Computed values

- B33 ZrNi (Cmcm), (001) slab, 10.1 Å thick layer: DFT-PBEsol E<sub>surf</sub> 2.11 J m⁻²
- beta-cobalt, (001) slab, 8.7 Å thick layer: vdW-DF-cx (remark: doubtful: it includes the strain energy of another functional's geometry) E<sub>surf</sub> 3.32 J m⁻² [measured: Co (Fm-3m): mean surface energy = 1.95 J/m² (solid at melting point)]
- ordered Al<sub>0.5</sub>In<sub>0.5</sub>N (R-3m), (11-20) slab, 4.6 Å thick layer: rVV10 (remark: doubtful: it includes the strain energy of another functional's geometry) E<sub>surf</sub> 1.98 J m⁻²
- FeSi-type chromium monosilicide, (001) slab, 9.1 Å thick layer: PET-OMat-S (machine-learned potential) E<sub>surf</sub> 2.16 J m⁻²
- CaV<sub>2</sub>As<sub>2</sub> (P-3m1), (11-20) slab, 7.9 Å thick layer: DFT-PBE E<sub>surf</sub> 1.15 J m⁻²
- Li<sub>2</sub>CaSi (P4/mmm), (110) slab, 10.0 Å thick layer: DFT-PBEsol (remark: doubtful: it includes the strain energy of another functional's geometry) E<sub>surf</sub> 0.48 J m⁻²
- FeB-type YPt, (010) slab, 6.7 Å thick layer: PW91 E<sub>surf</sub> 1.45 J m⁻²
- PtHgPb<sub>4</sub> (I422), (100) slab, 11.3 Å thick layer: revPBE (remark: doubtful: it includes the strain energy of another functional's geometry) E<sub>surf</sub> 0.27 J m⁻²